DFT results

We ran perturbation theory (r²SCAN) on hexagonal InSe in #186 (temperature: 600, bands: hse06, carriers: electrons, doping: 19) and found that its ε_inf specified in the AMSET settings is 7.1. When the (0 1 1) facet of orthorhombic CaF₂ is calculated with r²SCAN+rVV10, the surface energy γ is 0.81 J/m^2. Measurements on CaF2 (Fm-3m) find a surface energy of 0.45 J/m² (experimental).